| Formula | Symmetry | System | measured | Method | Result |
|---|---|---|---|---|---|
| SrAcAlO₄ | No. 107 | - | - | an optimally tuned hybrid (PBE-based) | tuned SR EXX fraction 28.3 %; WF spread Ω for the orbital used to tune the hybrid 1.26 Å² |
| LiCoNbSe₄ | No. 160 | - | - | r²SCAN | mean atomic volume 19 Å³/atom |
| NaZnVO₄ | No. 82 | - | - | r2SCAN, for one domain at 0 K | magnitude of the longitudinal piezoelectric coefficient d33 along c 0.0 pC/N |
| Li2SrTl | Fm-3m | - | - | r²SCAN | magnetization M 0.0 Bohr magnetons per atom |
| Li₃TlF₆ | No. 146 | - | - | r²SCAN | formation energy -2.7 eV/atom |
| Te₂ICl | No. 12 | - | - | HSE06+D3 | calculated energy band gap 1.2 eV |
| TiAl3-type Pd₃In | No. 139 | - | - | phonons alone in PBEsol, at 300 K | electron mean free path λ (300 K) 25.1 nm |
| Ca₂PtTe | No. 225 | - | - | r²SCAN | magnetization M 0.0 Bohr magnetons per atom |
| Nb6PdHg | Pm-3 | wavelength: 633, thickness: 10 | - | r²SCAN | plasma energy (minimum over polarisation directions) 3.65 eV; reflectance (633 nm) 64 %; LSPR quality factor −ε′/ε″ (λ = 633 nm) 0.22; CIE L* 84; a* 0.00; yellowness (b*) 0.00 |
| Mo₂H₃ | No. 164 | - | - | PET-MAD, harmonic (on a structure that the potential relaxed and DFT didn't) | lowest zone-center optical phonon frequency (MLIP, imaginary shown as negative) 184 cm-1; MLIP highest zone-center phonon frequency without the non-analytical correction 1361 cm-1; lowest cell-doubling zone-boundary phonon frequency (MLIP, imaginary modes shown as negative) 100 cm-1; wavenumber of the largest imaginary mode from a machine-learned force field (written as negative, 0 if absent) 0 cm-1; phonon ω_max (MLIP) 1361 cm-1; MLIP-predicted mean phonon wavenumber 733 cm-1 |
| HgMnCl₄ | No. 166 | - | - | r2SCAN+U+rVV10, averaged at 300 K | average effective mass of holes 3.13 m0 |
| LiCa₃Ag₂P₃ | No. 38 | - | - | an optimally tuned hybrid (PBE-based, with a spin-orbit correction) | calculated energy difference ΔEg between the smallest direct and fundamental band gaps using the optimally tuned (OT) hybrid 0.00 eV |
| Ac₂PBr | No. 166 | - | - | r²SCAN | magnetization M 0.0 Bohr magnetons per atom |
| KWO₂N | No. 57 | - | - | r2SCAN+rVV10 | magnetization M 0.0 Bohr magnetons per atom |
| Th₂AsN₂ | No. 139 | - | - | PBE | calculated density 8.83 g cm⁻³; E_hull (compound itself excluded from the hull) -49 meV per atom; cohesive energy (E_coh) 6.70 eV/atom; density of states at the Fermi level 0.37 per eV per atom |
| SrRh₆As₄ | No. 187 | - | - | PBEsol with the coupling to phonons | linear specific heat coefficient 17.19 mJ/(mol K²) |
| rock-salt TiC | Fm-3m | - | - | r²SCAN | lowest principal value of ρe-ph at room temperature from the r2SCAN functional 11.71 micro-ohm cm; maximum-to-minimum directional resistivity ratio from the r²SCAN functional 1; ρph(77 K) from Ziman's resistivity formula 0.40 micro-ohm cm; phonon-limited (1/ρ)(dρ/dT) at room temperature from r2SCAN 0.56 % per K; Drude relaxation time at room temperature (r2SCAN) 28.7 fs; plasma energy ħω_p (r2SCAN) 3.82 eV |
| CsAuO | No. 139 | - | CsAuO (tetragonal, KAgO type, I-4): density = 7.26 g/cm³ (directly measured density) | r2SCAN+rVV10 | calculated density 7.35 g cm⁻³; E_hull (compound itself excluded from the hull) -48 meV per atom; cohesive energy (E_coh) 3.43 eV/atom |
| CaZnGeH | P4/nmm | - | - | r²SCAN | plasma energy ħω_p (r2SCAN) 4.73 eV; line resistivity at 8 nm linewidth and 300 K (square cross-section, r2SCAN) 30.2 micro-ohm cm; ρph(77 K) from Ziman's resistivity formula 4.09 micro-ohm cm; phonon-limited (1/ρ)(dρ/dT) at room temperature from r2SCAN 0.38 % per K; Drude relaxation time at room temperature (r2SCAN) 9.3 fs; maximum-to-minimum directional resistivity ratio from the r²SCAN functional 3.17 |
| LaAlSi | I41md | - | - | PBEsol, at 300 K with vibrations | vibrationally corrected PBEsol equilibrium volume at room temperature 22.47 Å³/atom |
| Tl2PtBr4 | I4/mmm | - | - | r²SCAN | electric field gradient Vzz at the Br site 36.90 10²¹ V/m²; ηQ(Br) 0.11; bromine-79 nuclear quadrupole resonance (NQR) frequency 138.0 MHz; ⁷⁹Br NQCC 275.4 MHz |
| CeNF | No. 129 | - | - | HSE06 | calculated minimum vertical gap between the valence and conduction bands 2.58 eV |
| CaLa₃Sb₂ | No. 107 | - | - | PBEsol | logarithmically averaged phonon energy ħω_log 8.3 meV; defect-free London length λL 87 nm; superconducting coherence length in the clean limit 158 nm; relative width of the superconducting gap distribution on the Fermi surface 86 %; electron–phonon coupling constant times mean square phonon energy 56 meV²; thermodynamic critical magnetic field at 0 K 19 mT |
| LiYS₂ | No. 166 | - | - | r²SCAN | largest principal effective mass of holes 2.29 m0; splitting between the top two valence bands at the VBM 0.22 eV; minimum vertical separation between the two lowest conduction bands near the CBM 2.93 eV; minimum splitting between the top two valence bands near the VBM 0.07 eV; abs(Ec↑ − Ec↓) 0.00 eV; energy separation between the VBM and the opposite-spin valence band edge 0.00 eV |